- BaLaN4 [C2]: r2SCAN single-crystal elastic constant C44 60.6 GPa, single-crystal elastic constant C55 47.2 GPa, single-crystal elastic constant C66 46.0 GPa, single-crystal elastic constant C15 -26.4 GPa, single-crystal elastic constant C25 26.9 GPa, single-crystal elastic constant C35 -3.6 GPa